Q: What does r²SCAN + Kubo-Greenwood on PBEsol geometries give for S randomly substituted for Al in ruthenium aluminide in Pm-3m, #221 (c = 6.1/100 per lattice site, or 12% relative to Al sites only, static ions, directional average) (remark: not checked against measurements)?
A: The residual resistivity is 21.9 μΩ cm and the residual resistivity per defect concentration is 3.6 μΩ cm per % of sites.

Task: estimate the a collision-limit estimate on ωB97M-V//PBE0-D3(BJ) result for the gas-phase reaction Co(SiH3)(CO)4 → Co(CO)4 + SiH3 (remark: not checked against measurements).
Answer: log10 of an upper bound on the high-pressure rate constant in s⁻¹ (200 °C) -5.9, log10 of an upper bound on the high-pressure rate constant in s⁻¹ (300 °C) -1.5 and log10 of an upper bound on the high-pressure rate constant in s⁻¹ (400 °C) 1.5

Q: What does r²SCAN+rVV10 give for the reaction MoOCl4 → MoOCl3* + Cl* at a full inhibitor layer of butanethiol (bound by BuSH → C4H9* + S* + ½ H2; 2.7 per nm²), less one molecule per cell, on bare W(110) slab (surface cell area 1.48 nm²)?
A: The reacting Mo-Cl distance at the transition state is 3.04 Å, the reacting Mo-W distance at the transition state is 3.04 Å and the reacting Cl-W distance at the transition state is 2.53 Å.

Q: What does transition-state theory on r²SCAN+rVV10 (no better than guessing on published processes) give for the initial uptake of tricarbonyl(trimethylenemethane)ruthenium after the inhibitor butanal (100 Pa; a layer with a one-molecule gap in each cell wherever it stays) on TiN(100) (bare) versus OH-terminated a-SiO₂ at 4.1 per nm² (at 10 Pa precursor) (remark: this method missed its lab check on sticking probabilities; first steps on ideal surfaces, not a film's selectivity; one patch of a glass that a learned potential made; the limits are for a further step that takes 1 s or no time; the reference surface relaxed to a lower form; the slab has a lower form; this approach missed its lab check on selectivity; uptake on TiN(100) is rough)?
A: The lower limit of log10 of the uptake rate on TiN(100) over that on SiO2 (250 °C) is -16.3, the lower limit of log10 of the uptake rate on TiN(100) over that on SiO2 (350 °C) is -13.8, the upper limit of log10 of the uptake rate on TiN(100) over that on SiO2 (250 °C) is -14.8 and the upper limit of log10 of the uptake rate on TiN(100) over that on SiO2 (350 °C) is -10.5.

Task: estimate the binary-encounter-Bethe (BEB) theory on Hartree-Fock orbitals with an ωB97M-V threshold result for gaseous AuMe(PMe3) (name: methyl(trimethylphosphine)gold) (remark: not checked against measurements; Hartree-Fock's electronic state may differ from DFT's).
Answer: peak total electron-impact ionization cross section 21.2 Å² and electron energy at the peak of the ionization cross section 73 eV

Q: What does PBEsol on r²SCAN+rVV10 geometries give for a free-standing Hf₀.₅Zr₀.₅O₂ slab (parent phase: monoclinic P21/c, orientation: (010), cation layers: 6) (Hf/Zr in alternate layers, double-sided adsorption, 3 H₂O per side, cell area 27 Å²) (remark: not checked against measurements)?
A: The energy relative to the bulk monoclinic (P21/c) phase and free H2O at 0 K is -171.7 meV per cation.

Q: What does r²SCAN+rVV10 give for ZrO₂:Lu,Ta (12.5 and 12.5 cat%, respectively) in the monoclinic P21/c phase (no applied stress, one SQS realization with cell contents Zr₂₄Lu₄Ta₄O₆₄)?
A: The mean static permittivity (at fixed strain) is 20.1, the lowest principal static permittivity (at fixed strain) is 16.1, the middle principal static permittivity (at fixed strain) is 21.2 and the highest principal static permittivity (at fixed strain) is 23.0.

Task: estimate the r²SCAN-D4/SMD//B3LYP-D4 result for the aqueous cleavage of the Ge-N bond of Ge(OH)3-NHGeH3 (a cluster model of germanium oxynitride) by F⁻ (3 additional explicit H₂O, etchant at 1 mol L⁻¹, associative reaction path) (remark: this method missed its lab check).
Answer: Gibbs energy of the fourth transition state relative to the separated reactants (Ge-N breaks, 25 °C) 32.3 kJ/mol and Gibbs energy of the product complex relative to the separated reactants (25 °C) -4.7 kJ/mol

Q: What does B2GP-PLYP-D3(BJ)//ωB97X-D3(BJ) give for the gas-phase dissociative ionization e⁻ + CF3C≡CF → CF3CC⁺ (rearranged) + F + 2 e⁻ (parent molecule: tetrafluoropropyne) (remark: this method's mean absolute error is over its lab check's limit)?
A: The thermochemical threshold energy at 0 K is 15.77 eV.

Q: What does ωB97M-V/SMD//B3LYP-D4 give for the aqueous cleavage of the Si-C bond of Si(OH)3-CH2NH2 (a cluster model of a low-k film, as made or after a plasma) by HF (3 additional explicit H₂O, etchant at 1 mol L⁻¹, associative reaction path) (remark: this method missed its lab check)?
A: The Gibbs energy of the reactant complex relative to the separated reactants (25 °C) is -33.3 kJ/mol, the Gibbs energy of the first transition state relative to the separated reactants (Si-F forms, 25 °C) is -8.2 kJ/mol, the Gibbs energy of the intermediate relative to the separated reactants (adduct, 25 °C) is -26.3 kJ/mol, the Gibbs energy of the second transition state relative to the separated reactants (Si-C breaks and H transfer, 25 °C) is 76.8 kJ/mol and the Gibbs energy of the product complex relative to the separated reactants (25 °C) is -127.9 kJ/mol.

Task: estimate the LDA result for wurtzite AlN with Ca on 16.7% of the cation sites and Si on 16.7% of the cation sites ((0001) film at +3% biaxial strain, one quasi-random Al32Ca8Si8N48 cell) (remark: not checked against measurements).
Answer: lattice constant a 3.257 Å and lattice constant c 4.918 Å

Q: What does PBEsol (partly with r²SCAN force constants) + T-matrix and Boltzmann transport give for a P atom occupying a N lattice site (P(N)) in β-silicon nitride in P6₃/m, #176 (N Wyckoff site 6h, neutral charge state, P displaced from the site on relaxation, defect density 1 × 10²⁰ cm⁻³) (remark: the same calculation in r2SCAN missed its lab check; may not be converged in the phonon mesh; this method makes the pure crystal's conductivity far too high)?
A: The lattice thermal conductivity at 300 K (perpendicular to c) is 65.9 W/(m K) and the lattice thermal conductivity at 300 K (along c) is 121 W/(m K).